Simulation summary

According to HSE06 on r²SCAN geometries, an O atom (bonded to 2 In and 1 Zn at 1.94 to 2.07 Å) in low-density a-InGaZnO4 (ρ = 4.75 g/cm³) (quenched structure 5, no defects) (remark: such values missed their lab check; a learned potential made the glass; the sign means little, as η is near 1) has a ¹⁷O quadrupolar coupling constant C_Q of -5.82 MHz.